DFT results

[rev-vdW-DF2] CdSnO2 [P4mm], at 2 GPa: computed band gap = 0.39 eV
[GGA-PBE] ordered Hf0.5Ti0.5N [Pmmn], biaxial ε_∥ = -1%, (001) plane (remark: without LO-TO splitting): highest zone-center phonon frequency = 569 cm-1
[GGA-PBE] Cs3LaI3Br3 [R3m], under 1 GPa: computed smallest direct gap = 3.729 eV
[r²SCAN] Si3CGe2 [P3m1], biaxial ε_∥ = -4.5%, (0001) plane: density of states within about 0.2 eV of the Fermi level = 0.223 states/eV per atom
[DFT-LDA] Hf3Nb2Ga3 [P63/mcm]: computed band gap = 0.00 eV
[DFT-LDA] Ti2RuIrO8 [Cmm2], -1% uniaxial strain along [010]: net magnetic moment = 0.00 μB/atom
[GGA-PBE] chromium trichloride, ultrathin sheet, keeping the CrBr3 lattice: ionization energy = 6.87 eV
[GGA-PBE] Cd6ZnS7 [I-4m2], biaxial ε_∥ = -3%, (110) plane: computed band gap = 1.46 eV